r²SCAN gives Zn2HfO4 [P4122] a density of 7.56 g/cm³, an energy above competing phases of 77 meV/atom and a cohesive energy of 5.44 eV/atom.
r²SCAN gives BaSi(PO$_4$)$_2$ [C2/m] a density of 3.93 g/cm³, an energy above competing phases of -19 meV/atom and a cohesive energy of 5.85 eV/atom.